Simulation summary

Compound & Case & Functional & Remark & Ionization potential (IP) [eV] \\
\hline
tin dibromide & 2D sheet & PBEsol & - & 6.37 \\
SnGeSb$_{4}$Te$_{8}$ & 2D sheet, uniaxial strain of +1.6% in the sheet plane, transverse to the shortest primitive vector & HSE06 & doubtful: the k-points may have missed a band edge, or a crossing of bands & 5.38 \\
W2MoS4Se2 & sheet, +1% biaxial strain in its plane & HSE06@PBE & doubtful & 6.03 \\
Bi3Sb3SeS2Te6 & sheet, -1.6% biaxial strain in its plane & PBEsol & doubtful & 4.84 \\
stannic selenide & 2D sheet & RPBE & - & 5.80 \\
germanium(II) sulfide & 2D sheet, in-plane uniaxial ε = +2.4%, ⊥ shortest lattice translation, other dimensions kept constant & PBEsol & - & 4.77 \\
tungsten(IV) sulfide & 2D sheet & PBE & - & 5.72 \\
hafnium(IV) sulfide & 2D sheet, uniaxial strain of +0.75% in the sheet plane, transverse to the shortest primitive vector & HSE06 & - & 6.89 \\